First-principles data

Task: estimate the HSE06 result for the F–F complex (F_N–F_N) in wurtzite gallium nitride (most stable geometry for each charge state) (remark: not checked against measurements).
Answer: transition level above the valence band top at a hydrostatic volume change of -1.5% (+2/0) 2.565 eV, transition level above the valence band top at a hydrostatic volume change of +1.5% (+2/0) 2.604 eV, transition level above the valence band top at -2% biaxial strain in the (001) plane (+2/0) 2.508 eV, transition level above the valence band top at +2% biaxial strain in the (001) plane (+2/0) 2.536 eV, transition level above the valence band top at -1% strain under uniaxial stress along [100] in the most favourable orientation (+2/0) 2.525 eV and transition level above the valence band top at +1% strain under uniaxial stress along [100] in the most favourable orientation (+2/0) 2.577 eV

Q: What does LAK on r2SCAN geometries give for an In atom (neighbours O at 2.06, 2.14, 2.15, 2.22 and 2.24 Å; nearest metal Zn at 2.90 Å; 3.84 Å from the defect) at interstitial H (charge 0; as H on metal; nearest metals Zn at 1.8 Å, Zn at 1.8 Å, Zn at 2.9 Å, Zn at 3.1 Å and In at 3.6 Å) in amorphous In-Zn oxide (In:Zn = 1:1) (remark: a learned potential made the glass; the isotropic part lacks core polarization; this form is never the stable one in HSE06)?
A: The isotropic ¹¹⁵In hyperfine coupling is -77.6 MHz, the principal ¹¹⁵In hyperfine value (smallest in size) is -76.0 MHz, the principal ¹¹⁵In hyperfine value (middle in size) is -77.4 MHz and the principal ¹¹⁵In hyperfine value (largest in size) is -79.5 MHz.

Q: What does r2SCAN with semicore states give for an O atom (bonded to 4 In at 2.08 to 2.40 Å) in amorphous In2O3 (a-In2O3) (sample 4, generated by quenching, no defect introduced) (remark: such values missed their lab check; a learned potential made the glass)?
A: The quadrupole coupling C_Q of ¹⁷O is -1.30 MHz.

Task: estimate the rev-vdW-DF2//r2SCAN+rVV10 result for the reaction O-H* + Ru(EtCp)2 → O-Ru(EtCp)* + EtCpH (Ru(EtCp)2 = bis(ethylcyclopentadienyl)ruthenium) at a full inhibitor layer of trimethoxy(propyl)silane (bound by Si(nPr)(OMe)3 + H* → SiC5H13O2* + CH4O; 1.6 per nm²) on non-crystalline Ta2O5 with 4.7 surface OH groups per square nanometer (1.27 nm² of surface per supercell) (remark: not checked against measurements; one patch of a glass that a learned potential made; the slab has a lower form).
Answer: reaction energy (from the separated reactants to the adsorbed products) 0.93 eV